{"formula": "Tl2SnCd2Te4", "sg": "C2/m, No. 12", "xc": "DFT-PBEsol", "lowest Γ-point phonon frequency excluding acoustic modes (imaginary reported as negative) [cm^-1]": 28.93}